Simulation summary

| formula | space group | theory | formation energy [eV per atom] |
|---|---|---|---|
| BeHgCuS$_3$ | Imm2 | MACE-MPA-0 (machine-learned potential) | -0.4 |